Calculated properties

When α-FeSi$_{2}$ on a Si (111) substrate, with segregated Sb is calculated with r2SCAN with HSE06 band edges (remark: this method failed its lab check), the Schottky barrier height for electrons is 0.51 eV and the Schottky barrier height for holes is 0.61 eV.